Simulation summary

| crystal | space group | case | theory | calculated E$_{gap}$ [eV] | experiment |
|---|---|---|---|---|---|
| CuAl2-type dichromium boride | - | (101) face, 6.5 Å thick film | HSE06 | 0.00 | bulk Cr2B (tetragonal, I4/mcm): band gap 0 eV (metallic, no gap) |
| dimanganese boride | #140 | - | PBEsol | 0.00 | Mn2B (phase not stated): band gap 0 eV (a metal, no gap) |
| CaMgAu2 | R-3m | - | HSEsol | 0.00 | - |
| SrCa$_{3}$Ag$_{8}$Al$_{8}$ | #107 | - | r2SCAN | 0.00 | - |
| MgLi$_{2}$SiS$_{4}$ | #121 | - | RS-DDH | 4.90 | - |
| MgCu$_{2}$Se$_{2}$ | #166 | (11$\bar{2}$0) face, 11.7 Å thick film | MVS | 1.45 | - |
| ScZrRuIn | #99 | (110) face, 11.4 Å thick film | HISS | 0.00 | - |
| MnAsS$_{4}$ | #12 | 2D sheet, 2 ML | HSE06 | 0.00 | - |
| Ba2SnSiGe2 | Pc | - | vdW-DF2 | 0.00 | - |
| Ir$_{3}$Si | #140 | - | r2SCAN | 0.00 | - |
| TiTa2Nb2 | C2/m | (100) surface, 13.4 Å film | HSE06 | 0.00 | - |
| Ta$_{5}$Ga$_{3}$ | - | (100)-oriented film, ~10 Å thick, outermost Ga replaced by Al | HSE06 | 0.00 | - |
| MnAl$_{2}$Ge | #63 | (001) face, 11.8 Å thick film | HSE12 | 0.00 | - |
| Ba$_{2}$SnTe$_{3}$ | #164 | (11$\bar{2}$0) face, 11.9 Å thick film | r2SCAN | 1.26 | - |
| Ca$_{2}$MgPd$_{2}$ | #71 | - | vdW-DF-cx | 0.00 | - |
| YNbIr$_{2}$Sb$_{2}$ | #31 | (010) face, 9.0 Å thick film | TASK | 0.20 | - |
| Sn$_{2}$Ge$_{3}$Si | #8 | - | optB86b-vdW | 0.00 | - |
| AgCu$_{4}$ | #139 | (110) face, 7.5 Å thick film | r2SCAN | 0.00 | - |
| MgSc5Ni4 | P4/mmm | - | r2SCAN | 0.00 | - |
| CuAgZn$_{4}$Al$_{2}$Se$_{8}$ | #8 | - | HSE06 | 1.19 | - |
| MgSnSi2O6 | C2/c | (001) surface, 5.1 Å film | PBEsol | 4.36 | - |
| β-lead dioxide | - | (110) face, 14.1 Å thick film | PBEsol | 0.00 | bulk PbO2 (β, P42/mnm): optical gap 1.7 eV |
| CoCu$_{2}$ | #139 | (001) face, 11.0 Å thick film | r2SCAN | 0.00 | - |
| Sc$_{2}$ZnAl$_{2}$ | #127 | (100) face, 6.5 Å thick film | HSE12s | 0.00 | - |